Relaxed structures from a DFT study of Bi on As's site at the As core of the 30° Shockley partial in GaAs (F-43m)

They can include metastable forms and reference structures, such as a clean host or a free molecule. Learned potentials proposed many of the starting structures, and made any amorphous part.

The defect in the dipole's cell (As287BiGa288, charge -2), relaxed in r2SCAN:
576
Lattice="21.4436 -19.6645 0.9696 20.3312 19.6645 -0.8532 0 0 16.0337" pbc="T T T"
As 12.495 9.408 -0.358
Ga 28.731 10.254 -0.289
As 17.198 6.134 -0.184
As 24.156 6.129 -0.152
Ga 19.516 6.944 -0.15
Ga 26.462 6.95 -0.205
As 19.492 9.398 -0.162
As 26.434 9.401 -0.209
Ga 14.828 10.217 -0.232
Ga 21.808 10.214 -0.156
As 14.852 12.677 -0.203
Ga 17.256 3.678 -0.118
Ga 24.22 3.676 -0.098
As 21.812 12.668 -0.119
Ga 17.184 13.488 -0.128
Ga 24.125 13.492 -0.149
As 24.158 15.943 -0.073
Ga 15.138 0.404 0.039
Ga 22.031 0.402 0.044
As 17.243 15.942 -0.04
Ga 19.575 16.775 -0.009
As 12.872 -0.423 0.131
Ga 12.942 -2.878 0.248
Ga 26.86 -2.858 0.236
As 29.294 -6.94 0.403
Ga 10.712 -6.184 0.437
As 10.683 -3.761 0.442
As 31.639 -3.586 0.395
Ga 31.621 -6.069 0.496
As 8.396 -6.979 0.593
Ga 6.136 -2.881 0.728
Ga 33.995 -2.808 0.864
As 6.213 -0.423 0.951
Ga 3.96 0.418 0.963
As 41.187 -0.426 1.127
Ga 38.91 0.412 1.176
As 4.229 2.876 1.216
As 34.154 -0.366 1.283
Ga 6.596 3.679 1.311
As 6.641 6.143 1.394
Ga 34.488 3.747 1.507
As 34.529 6.188 1.535
Ga 8.99 6.922 1.558
Ga 11.328 10.253 1.619
As 11.414 2.79 1.699
As 32.187 2.998 1.674
As 13.686 6.124 1.722
Ga 29.911 7.01 1.67
As 29.893 9.448 1.69
As 9.425 -0.56 1.755
Ga 13.721 3.659 1.797
Ga 27.68 3.686 1.849
As 27.625 6.142 1.79
Ga 16.011 6.941 1.804
As 16 9.401 1.785
As 22.965 9.394 1.844
Ga 18.325 10.214 1.839
Ga 25.275 10.215 1.805
As 25.269 12.663 1.838
As 18.434 2.857 1.908
As 25.384 2.859 1.909
Ga 20.744 3.671 1.918
As 20.683 6.125 1.862
Ga 22.994 6.942 1.853
As 18.341 12.671 1.877
Ga 20.663 13.491 1.896
As 23.224 -0.42 2.045
As 30.04 -0.408 1.952
Ga 25.521 0.406 2.007
As 20.714 15.946 1.982
Ga 23.038 16.781 1.961
As 16.264 -0.412 2.086
Ga 11.598 0.344 2.102
Ga 18.561 0.405 2.055
As 18.723 -16.789 2.214
Ga 21.039 -15.96 2.185
As 21.046 -3.687 2.185
Ga 16.387 -2.864 2.199
Ga 23.356 -2.872 2.19
As 21.108 -13.504 2.257
Ga 16.501 -12.667 2.311
Ga 23.431 -12.687 2.273
As 16.506 -10.218 2.329
As 23.453 -10.229 2.294
Ga 18.814 -9.405 2.289
Ga 25.779 -9.42 2.34
As 18.792 -6.953 2.266
As 25.77 -6.961 2.308
Ga 14.146 -6.134 2.332
Ga 21.103 -6.139 2.255
As 14.091 -3.684 2.272
As 28.051 -3.681 2.284
Ga 30.37 -2.821 2.32
Ga 11.872 -9.405 2.446
Ga 28.094 -6.138 2.379
Ga 9.525 -2.851 2.449
Ga 32.163 0.658 2.376
As 30.451 -10.261 2.487
As 11.846 -6.96 2.454
As 32.791 -6.934 2.537
Ga 7.242 -6.176 2.622
As 7.256 -3.744 2.693
Ga 35.132 -6.149 2.76
As 35.185 -3.692 2.846
Ga 37.541 -2.892 2.943
As 2.841 -0.418 2.977
Ga 0.556 0.416 3.042
Ga 7.571 0.377 2.951
As 37.773 -0.439 3.16
Ga 35.495 0.363 3.251
As 7.778 2.832 3.324
As 35.614 2.851 3.46
Ga 10.152 3.583 3.616
As 10.163 6.074 3.602
Ga 33.378 7.003 3.551
Ga 31.083 3.855 3.688
As 31.051 6.269 3.677
Ga 12.489 6.927 3.699
As 12.494 9.405 3.651
Ga 28.74 10.237 3.719
As 14.925 2.846 3.841
As 28.842 2.865 3.84
As 17.189 6.124 3.824
Ga 26.467 6.957 3.8
As 19.491 9.394 3.845
As 26.435 9.406 3.799
Ga 14.825 10.219 3.777
As 14.846 12.683 3.808
As 21.92 2.854 3.931
Ga 17.244 3.667 3.891
Ga 24.22 3.674 3.907
As 24.162 6.128 3.854
Ga 19.51 6.938 3.858
Ga 21.808 10.214 3.853
As 21.817 12.669 3.889
Ga 17.179 13.489 3.884
Ga 24.134 13.493 3.862
As 24.174 15.948 3.943
As 19.765 -0.417 4.05
Ga 22.058 0.402 4.035
Ga 28.913 0.384 3.976
As 17.233 15.945 3.978
Ga 19.566 16.776 4
As 26.632 -0.422 4.052
Ga 15.053 0.396 4.073
As 22.185 -16.785 4.181
Ga 17.576 -15.966 4.235
Ga 24.523 -15.963 4.194
As 17.573 -3.688 4.198
As 24.535 -3.695 4.217
Ga 19.873 -2.869 4.174
As 12.745 -0.435 4.169
As 17.642 -13.507 4.297
As 24.589 -13.503 4.279
Ga 19.954 -12.687 4.268
As 19.971 -10.23 4.289
Ga 15.348 -9.403 4.339
Ga 22.287 -9.414 4.293
As 15.324 -6.957 4.319
As 22.271 -6.959 4.268
Ga 17.628 -6.139 4.267
Ga 24.59 -6.149 4.296
Ga 12.926 -2.879 4.286
Ga 26.85 -2.867 4.252
Ga 26.924 -12.689 4.353
As 13.046 -10.226 4.417
As 26.952 -10.225 4.363
As 29.297 -6.936 4.411
As 31.654 -3.584 4.4
Ga 29.287 -9.413 4.465
Ga 10.679 -6.129 4.472
Ga 31.626 -6.068 4.502
As 10.63 -3.671 4.482
As 8.39 -6.987 4.607
Ga 6.164 -2.895 4.741
Ga 34.032 -2.846 4.856
As 6.347 -0.434 4.923
Ga 32.244 0.654 4.858
Ga 4.054 0.415 4.977
As 41.152 -0.423 5.137
Ga 38.864 0.413 5.208
As 4.242 2.875 5.225
As 34.361 -0.432 5.277
Ga 6.6 3.677 5.309
As 6.644 6.14 5.396
Ga 34.508 3.751 5.478
As 34.538 6.188 5.528
As 32.224 2.978 5.636
Ga 8.989 6.923 5.569
Ga 11.326 10.252 5.627
As 11.379 2.776 5.714
As 13.676 6.107 5.734
Ga 29.906 7.013 5.71
As 29.893 9.447 5.714
Ga 13.713 3.637 5.811
Ga 27.672 3.689 5.826
As 27.62 6.143 5.798
Ga 16.005 6.931 5.813
As 15.996 9.392 5.791
Ga 18.323 10.207 5.846
Ga 25.274 10.207 5.816
As 30.237 -0.35 5.948
As 18.441 2.856 5.91
As 25.379 2.858 5.917
Ga 20.749 3.671 5.924
As 20.684 6.124 5.867
Ga 22.995 6.94 5.858
As 22.964 9.391 5.852
As 18.341 12.663 5.882
As 25.263 12.654 5.855
Ga 20.663 13.488 5.902
As 16.313 -0.424 6.044
Ga 18.598 0.405 6.032
Ga 25.489 0.404 6.041
As 20.713 15.943 5.984
Ga 23.034 16.781 5.967
As 23.205 -0.424 6.062
As 18.714 -16.788 6.225
Ga 21.035 -15.961 6.196
As 21.045 -3.689 6.192
Ga 16.411 -2.876 6.196
Ga 23.354 -2.875 6.198
Ga 11.613 0.357 6.231
As 21.105 -13.503 6.267
Ga 16.506 -12.666 6.312
Ga 23.429 -12.685 6.282
As 16.508 -10.218 6.333
As 23.453 -10.226 6.303
Ga 18.816 -9.406 6.295
As 18.794 -6.955 6.272
As 25.776 -6.951 6.319
Ga 14.165 -6.16 6.331
Ga 21.103 -6.141 6.262
As 14.123 -3.713 6.263
As 28.074 -3.661 6.289
Ga 30.397 -2.783 6.319
Ga 11.882 -9.442 6.431
Ga 25.78 -9.412 6.355
As 11.871 -7.007 6.418
Ga 28.104 -6.124 6.387
As 30.45 -10.261 6.497
As 32.786 -6.934 6.548
Ga 7.237 -6.198 6.64
Ga 9.537 -2.999 6.605
As 7.232 -3.765 6.731
Ga 35.125 -6.149 6.777
As 35.167 -3.69 6.879
Ga 37.517 -2.879 6.959
As 2.847 -0.418 6.95
Ga 0.566 0.417 7.015
Ga 7.355 0.399 7.026
As 37.684 -0.418 7.197
As 9.542 -0.625 7.269
Ga 35.395 0.446 7.331
As 7.757 2.835 7.333
As 35.593 2.904 7.479
Ga 10.152 3.58 7.646
As 10.156 6.069 7.613
Ga 33.38 6.976 7.554
Ga 31.083 3.73 7.674
As 31.072 6.179 7.675
Ga 12.486 6.924 7.71
As 12.492 9.402 7.658
Ga 28.73 10.237 7.733
As 14.95 2.846 7.846
As 28.811 2.886 7.839
As 17.197 6.13 7.832
Ga 26.461 6.945 7.811
As 26.432 9.394 7.809
Ga 14.825 10.211 7.784
As 14.849 12.673 7.812
Ga 28.996 0.442 7.912
As 21.922 2.853 7.94
Ga 17.261 3.676 7.894
Ga 24.222 3.675 7.916
As 24.156 6.127 7.864
Ga 19.516 6.942 7.865
As 19.49 9.395 7.854
Ga 21.807 10.212 7.861
As 21.808 12.665 7.9
Ga 17.18 13.485 7.886
Ga 24.122 13.486 7.875
As 26.698 -0.41 8.032
Ga 15.21 0.402 8.049
Ga 22.049 0.401 8.048
As 17.236 15.94 7.972
As 24.144 15.937 7.956
Ga 19.565 16.774 8.001
As 12.963 -0.463 8.13
As 19.762 -0.419 8.055
As 22.188 -16.785 8.187
Ga 17.573 -15.957 8.248
Ga 24.525 -15.963 8.205
As 17.578 -3.694 8.206
As 24.541 -3.686 8.224
Ga 19.877 -2.87 8.183
As 17.637 -13.5 8.308
As 24.589 -13.504 8.285
Ga 19.95 -12.682 8.277
As 19.97 -10.226 8.299
Ga 15.347 -9.418 8.348
Ga 22.287 -9.41 8.302
As 15.328 -6.97 8.328
As 22.273 -6.955 8.276
Ga 17.63 -6.145 8.275
Ga 24.593 -6.141 8.305
Ga 12.988 -2.923 8.283
Ga 26.859 -2.858 8.253
Ga 26.928 -12.704 8.364
As 13.045 -10.25 8.419
As 26.952 -10.236 8.373
As 29.292 -6.938 8.421
As 31.638 -3.585 8.412
Ga 29.284 -9.414 8.475
Ga 10.739 -6.3 8.467
Ga 31.62 -6.068 8.513
As 10.756 -3.896 8.479
As 8.397 -6.997 8.621
Ga 6.117 -2.891 8.766
Ga 33.994 -2.806 8.879
As 6.166 -0.43 8.979
Ga 3.919 0.424 9.012
As 41.169 -0.425 9.112
Ga 38.896 0.415 9.174
As 4.222 2.875 9.246
As 34.153 -0.364 9.297
Ga 6.598 3.652 9.342
As 6.643 6.123 9.413
Ga 34.486 3.748 9.524
As 34.527 6.188 9.552
Ga 8.987 6.918 9.585
Ga 11.326 10.252 9.635
As 11.434 2.792 9.711
As 32.186 2.997 9.692
As 13.691 6.123 9.739
Ga 29.909 6.997 9.687
As 29.898 9.431 9.708
Ga 13.748 3.661 9.817
As 27.623 6.135 9.807
Ga 16.016 6.942 9.822
As 15.999 9.4 9.801
Ga 25.277 10.213 9.823
As 9.58 -0.63 9.858
As 18.449 2.859 9.919
As 25.383 2.857 9.926
Ga 20.753 3.676 9.931
Ga 27.679 3.681 9.866
As 20.688 6.128 9.876
Ga 22.998 6.943 9.869
As 22.967 9.395 9.861
Ga 18.324 10.212 9.856
As 18.333 12.667 9.893
As 25.272 12.661 9.859
Ga 20.653 13.487 9.913
As 30.038 -0.408 9.971
Ga 25.52 0.404 10.025
As 20.691 15.94 9.996
Ga 23.006 16.775 9.982
As 16.358 -0.424 10.066
As 23.223 -0.419 10.063
Ga 11.789 0.368 10.093
Ga 18.628 0.409 10.053
As 18.718 -16.787 10.229
Ga 21.034 -15.957 10.201
As 21.047 -3.686 10.202
Ga 16.428 -2.877 10.208
Ga 23.357 -2.871 10.207
As 21.103 -13.501 10.273
Ga 16.499 -12.669 10.328
Ga 23.427 -12.685 10.288
As 16.505 -10.221 10.347
As 23.449 -10.227 10.311
Ga 18.813 -9.406 10.306
As 18.793 -6.954 10.285
As 25.767 -6.96 10.328
Ga 14.175 -6.169 10.342
Ga 21.103 -6.139 10.272
As 14.143 -3.719 10.287
As 28.049 -3.68 10.302
Ga 30.369 -2.821 10.338
Ga 25.777 -9.419 10.362
As 11.901 -7.064 10.449
Ga 28.092 -6.137 10.398
Ga 9.589 -3.029 10.45
Ga 32.163 0.657 10.394
As 30.449 -10.265 10.506
Ga 11.897 -9.485 10.451
As 32.789 -6.935 10.552
Ga 7.247 -6.178 10.649
As 7.258 -3.738 10.725
Ga 35.13 -6.15 10.774
As 35.182 -3.692 10.861
Ga 37.537 -2.89 10.957
As 2.745 -0.424 10.972
Ga 7.485 0.344 10.978
Ga 0.487 0.422 11.039
As 37.772 -0.437 11.169
Ga 35.495 0.365 11.266
As 7.811 2.795 11.34
As 35.61 2.854 11.479
As 10.169 6.064 11.617
Ga 33.382 6.993 11.579
Ga 10.195 3.569 11.655
Ga 31.082 3.852 11.707
As 31.051 6.266 11.697
Ga 12.494 6.932 11.716
As 12.494 9.408 11.665
Ga 28.739 10.229 11.733
As 17.201 6.134 11.84
Ga 26.466 6.952 11.817
As 26.435 9.399 11.815
Ga 14.826 10.222 11.793
As 14.843 12.685 11.823
As 14.956 2.856 11.857
As 21.92 2.855 11.949
As 28.84 2.864 11.859
Ga 17.265 3.679 11.903
Ga 24.22 3.673 11.925
As 24.161 6.126 11.871
Ga 19.518 6.943 11.873
As 19.492 9.397 11.861
Ga 21.808 10.213 11.869
As 21.809 12.665 11.904
Ga 17.176 13.49 11.901
Ga 24.122 13.488 11.877
Ga 15.191 0.405 12.034
Ga 28.911 0.383 11.996
As 17.225 15.945 11.995
As 24.152 15.938 11.953
Ga 19.554 16.777 12.019
As 12.937 -0.438 12.114
As 19.771 -0.415 12.079
As 26.627 -0.421 12.074
Ga 22.062 0.403 12.059
As 22.17 -16.784 12.198
Ga 24.509 -15.957 12.219
As 17.582 -3.688 12.225
As 24.531 -3.692 12.237
Ga 19.88 -2.867 12.196
Ga 17.572 -15.963 12.252
As 17.638 -13.505 12.317
As 24.582 -13.499 12.294
Ga 19.95 -12.684 12.286
As 19.966 -10.227 12.309
Ga 22.283 -9.412 12.311
As 15.331 -6.962 12.349
As 22.267 -6.957 12.288
Ga 17.632 -6.139 12.29
Ga 24.587 -6.146 12.315
Ga 12.967 -2.901 12.278
Ga 26.847 -2.866 12.27
Ga 26.925 -12.704 12.374
As 26.952 -10.236 12.38
Ga 15.35 -9.409 12.363
As 29.296 -6.938 12.428
Ga 10.735 -6.249 12.441
As 10.719 -3.833 12.445
As 31.654 -3.585 12.417
As 13.051 -10.24 12.454
Ga 29.286 -9.415 12.484
Ga 31.625 -6.069 12.519
As 8.404 -6.999 12.621
Ga 6.122 -2.864 12.763
Ga 34.033 -2.846 12.873
As 6.15 -0.408 12.936
Ga 32.248 0.653 12.878
Ga 3.906 0.422 12.968
As 41.132 -0.423 13.159
Ga 38.85 0.412 13.227
As 4.223 2.87 13.24
As 34.367 -0.432 13.296
Ga 6.608 3.628 13.336
As 6.647 6.108 13.409
Bi 9.431 -0.524 13.518
Ga 34.508 3.753 13.503
As 34.536 6.192 13.561
Ga 8.99 6.91 13.586
Ga 11.325 10.25 13.644
As 11.466 2.834 13.732
As 32.224 2.977 13.656
As 13.705 6.152 13.747
Ga 29.905 7.016 13.728
As 29.894 9.449 13.732
Ga 13.762 3.697 13.827
Ga 27.67 3.689 13.845
As 27.62 6.144 13.816
Ga 16.027 6.958 13.829
As 16.007 9.412 13.808
Ga 25.27 10.204 13.831
As 18.442 2.859 13.931
As 25.377 2.859 13.936
Ga 20.749 3.672 13.943
As 20.684 6.125 13.885
Ga 22.995 6.938 13.875
As 22.961 9.389 13.868
Ga 18.331 10.218 13.863
As 25.258 12.648 13.864
As 18.343 12.671 13.899
Ga 20.663 13.491 13.919
As 30.239 -0.351 13.966
As 20.707 15.944 14
Ga 23.025 16.781 13.981
As 16.31 -0.414 14.083
As 23.197 -0.422 14.091
Ga 11.805 0.409 14.11
Ga 18.595 0.408 14.066
Ga 25.483 0.405 14.063
As 18.707 -16.788 14.243
Ga 21.027 -15.959 14.214
As 21.041 -3.686 14.218
Ga 16.41 -2.866 14.217
Ga 23.35 -2.872 14.22
As 21.102 -13.502 14.284
Ga 16.505 -12.664 14.336
Ga 23.426 -12.682 14.299
As 23.452 -10.224 14.319
Ga 18.813 -9.403 14.318
As 18.789 -6.951 14.299
As 25.777 -6.952 14.334
Ga 21.1 -6.139 14.285
As 14.122 -3.699 14.291
As 28.074 -3.661 14.306
Ga 30.398 -2.784 14.337
As 16.505 -10.215 14.361
Ga 25.781 -9.413 14.369
Ga 14.16 -6.149 14.353
Ga 28.104 -6.124 14.403
As 30.45 -10.27 14.512
Ga 11.884 -9.436 14.467
As 11.871 -7.003 14.46
Ga 9.542 -3.004 14.465
As 32.786 -6.936 14.564
Ga 7.228 -6.192 14.645
As 7.233 -3.767 14.719
Ga 35.126 -6.149 14.795
As 35.168 -3.69 14.898
Ga 37.519 -2.879 14.98
As 2.802 -0.419 14.98
Ga 0.537 0.418 15.046
Ga 7.441 0.381 15.033
As 37.691 -0.42 15.227
Ga 35.401 0.443 15.355
As 7.774 2.83 15.372
As 35.595 2.9 15.499
As 10.165 6.066 15.625
Ga 33.375 6.995 15.585
Ga 10.167 3.57 15.658
Ga 31.084 3.735 15.692
As 31.071 6.185 15.694
Ga 12.49 6.931 15.724
Ga 28.997 0.443 15.929
As 14.947 2.857 15.867
As 28.813 2.888 15.856
As 26.7 -0.409 16.049
As 21.917 2.854 15.961
As 19.736 -0.415 16.097
As 22.182 -16.785 16.202
Ga 24.52 -15.959 16.219
As 17.562 -3.683 16.237
As 24.542 -3.686 16.241
Ga 19.864 -2.867 16.208
Ga 17.575 -15.959 16.268
As 17.639 -13.501 16.327
As 24.588 -13.501 16.3
Ga 19.952 -12.683 16.297
As 19.971 -10.227 16.317
Ga 22.288 -9.411 16.32
As 22.274 -6.955 16.294
Ga 17.619 -6.135 16.3
Ga 24.594 -6.142 16.321
Ga 26.93 -12.707 16.37
As 26.954 -10.238 16.383
Ga 15.34 -9.403 16.373
As 15.314 -6.954 16.359
As 13.035 -10.224 16.464
Ga 29.286 -9.417 16.488
